CH3C* → CH3* + C* on the Mo/N-terminated β-Mo2N(001) surface by rev-vdW-DF2 => r‡(C–C), breaking bond 2.03 Å, absolute value of the transition-state imaginary frequency, frozen slab 543 1/cm, net Bader charge of the adsorbate at the transition state -1.18 e, change in forward activation energy on including zero-point energy -0.07 eV
Cl-passivated Si(001)-(2×1) with +1.5% biaxial in-plane strain, reaction H(g) + Cl* → HCl(g) (abstraction by a radical) at a surface Si atom, A = 2.44 nm² per surface cell by RPBE//r²SCAN+rVV10 (remark: not checked against measurements) => energy of adsorption before reaction, with negative values for bound states 0.04 eV, overall reaction energy, from separated reactants to separated products -0.71 eV, pre-desorption reaction energy, from separated reactants to adsorbed products -0.66 eV, energy cost of desorbing the gaseous product from the surface -0.04 eV
clean (0001) surface of ruthenium, S atom (bonded to 3 O and C) of intact adsorbed MeSO3H, 0.99 nm⁻² coverage by RPBE ΔSCF on r²SCAN+rVV10 geometries (remark: not checked against measurements; at best metastable, as a reacted form is lower) => core-level S 2p3/2 binding-energy shift (relative to S bonded to 3 O and C in gaseous MeSO3H, after adding the adsorbate-free surface's work function) -0.73 eV
W in place of one Ni atom 0.7 Å below the Ni-terminated δ-Ni2Si(100) surface, axes b < a < c by BEEF-vdW on rescaled rev-vdW-DF2 geometries (remark: the same calculation in rev-vdW-DF2 missed its lab check on pure metals) => segregation energy ΔE_seg referenced to a like site 3.8 Å beneath the surface (negative values favour this site) 0.54 eV
amorphous Si3N4 surface with 4.3 NH2 and 4.3 NH groups per nm², N atom (bonded to 2 C and Zr, and to Si of the surface) of intact adsorbed ZrCp(NMe2)3, 0.86 nm⁻² coverage by HSE06 ΔSCF on r²SCAN+rVV10 geometries (remark: its lab check passed, but had no case like this; one small patch, and a learned potential made the glass; the surface is metastable, as it has a lower form; partly dissociated, with a bond stretched by over 18%; a bond of the surface opens) => N 1s BE (vs. E_vac of the adsorbate-free surface, one-point calibration to experiment) 403.53 eV, XPS chemical shift of N 1s from the substrate component 2.46 eV
tetragonal Al3Hf in I4/mmm, Hf_Al defect, Al on 4d in the ideal crystal, tetragonal D0_22 polymorph by RPBE + dilute-defect thermodynamics (remark: not checked against measurements) => effective energy of formation of the defect at low temperature, stoichiometric crystal 1.36 eV
amorphous SiO2 with 4.1 OH per nm², band of the bend of OH bonded to Si (mixed with the Si-O stretch of OH bonded to Si; motion of the slab's own bonds; the higher in wavenumber of 2 such; one mode per cell) at the reacting site before the step O-H* + O-Hf(NEtMe)3* → (O)2Hf(NEtMe)2* + HNEtMe (earlier: Hf(NEtMe)4 binds at O-H and loses NEtMe as HNEtMe), 1.5 nm² cell by GGA-PBEsol (remark: not checked against measurements; one small patch, and a learned potential made the glass) => out-of-plane IR intensity per cell 1.6 km/mol
hexagonal TaSi2 in P6222, B_Si defect by RPBE (remark: not checked against measurements) => formation energy relative to the most stable B site in the extreme Ta-rich limit, where a native defect has zero formation energy 0.00 eV, formation energy relative to the most stable B site in the extreme Si-rich limit, where a native defect has zero formation energy 0.58 eV, formation energy relative to the most stable B site, at the midpoint of the chemical potential range 0.00 eV
gas-phase DI process e⁻ + S(OH)2 → 2e⁻ + S(OH)⁺ + OH by B2GP-PLYP-D3(BJ)//ωB97X-D3(BJ) (remark: not checked against measurements) => thermochemical threshold at 0 K 12.39 eV
bare tungsten(110), reaction PhSH → SPh* + H* (by S-H scission; PhSH = benzenethiol), lateral cell area 1.13 nm², under 10 Pa of gas by transition-state theory on rev-vdW-DF2//r²SCAN+rVV10 (remark: this method missed its lab check on sticking probabilities; an upper limit; no saddle was found) => log10 of the net rate per site in s⁻¹ at 150 °C, ignoring competing reactions 4.4, log10 of the net rate per site in s⁻¹ at 250 °C, ignoring competing reactions 4.3, log10 of the net rate per site in s⁻¹ at 350 °C, ignoring competing reactions 4.3, log10 of the net rate per site in s⁻¹ at 450 °C, ignoring competing reactions 4.3
C segregated at the Σ9 (221)[1-10] symmetric tilt grain boundary in fcc Ir, 0.89 nm² per solute atom by RPBE (remark: the same calculation in r2SCAN missed its lab check) => segregation energy at the most stable site, relative to an interstitial site in bulk Ir (negative = favorable segregation) -1.52 eV
melt-quenched amorphous InGaZnO4 (quench rate 270 K/ps), O atom (bonded to 2 In and 1 Zn; 3.65 Å from the defect) at an O vacancy holding one H (charge -1; as H on metal; the missing O was bonded to 2 In and 1 Zn; nearest metals In at 1.9 Å, In at 2.0 Å, In at 2.6 Å, Ga at 3.2 Å and Ga at 3.3 Å) by r²SCAN (remark: not checked against measurements; a learned potential made the glass; metals trap two of the electrons, and in HSE06 such forms are almost never as stable as charge +1; includes a lasting rearrangement of the glass; without the cell's charged background, about 0.2 eV higher per unit of positive charge; with the core hole its sign may differ) => initial-state ΔBE(O 1s) vs. the O mean in the defect-free film -0.36 eV, initial-state ΔBE(O 1s) vs. the same atom without the defect 0.05 eV
gas-phase dissociation 2-C5F8⁻ → CF3CCCF2CF2⁻ (rearranged) + F, parent molecule: octafluoro-2-pentyne by ωB97M-V//ωB97X-D3(BJ) (remark: not checked against measurements) => dissociation energy D_0 3.53 eV
CrB-type VB, (011)-oriented single crystal, current in the (011) plane at 90° to [100], completely diffuse boundary scattering at the surfaces by r²SCAN + a Boltzmann size-effect model (remark: not checked against measurements; its bulk resistivity comes from a calculation that missed its lab check) => ρ(295 K) of a square wire, w = h = 5 nm 29.6 μΩ cm, ρ(295 K) of a square wire, w = h = 10 nm 19.2 μΩ cm, ρ(295 K) of a square wire, w = h = 20 nm 13.8 μΩ cm
oxygen interstitial defect in a-In-Ga-O, In/Ga = 2/1, charge -2, as an oxide ion, with O bonded to Ga at 2.04 Å, In at 2.08 Å, In at 2.19 Å, In at 2.22 Å by r²SCAN (remark: a learned potential made the glass) => highest harmonic vibrational frequency of the defect atoms (host fixed) 548 1/cm, Bader charge of that O -1.30 e
O vacancy near the o-Hf0.5Zr0.5O2(100)/a-SiO2 interface, 5.0 Å into the amorphous SiO2 from interface 1, total charge 0, reaction: Si-Si + a free H atom → Si• + H-Si, or a bridge of H by r²SCAN + harmonic transition-state theory (remark: one path at one site in one model; may include a change elsewhere in the stack; only H's modes are counted; no tunnelling; not checked against measurements) => kH/kD for the reverse reaction at 125 °C 4.4, kH/kD for the reverse reaction at 400 °C 2.3